DFT results

When one F atom replacing one O atom in amorphous Ga-Zn oxide (Ga:Zn atomic ratio 2:1) (site: O, original bond lengths: O–Ga 1.85 and 2.03 Å, O–Zn 2.12 and 2.15 Å) is calculated with HSE06 hybrid DFT (remark: a learned potential made the glass; not checked against measurements; one site in one model), the Fermi level, counted upwards from the conduction band minimum, at which the ion takes two electrons and parts into a neutral O vacancy and a distant ion (charge +1) is 0.37 eV.